According to r2SCAN, tetragonal Sr$_{2}$CoZnN in P4/mmm has a logarithmic volume derivative of the magnetic moment of 1.28 and a hydrostatic bulk modulus of 56.0 GPa.
According to r2SCAN, tetragonal Sr$_{2}$Rh$_{4}$Ga$_{3}$Sn in P-4m2 has a perceptual lightness L* of 81, a CIELAB a* (+ red, − green) of -2, a yellowness (b*) of 4 and a CIE 1976 a,b chroma of 5.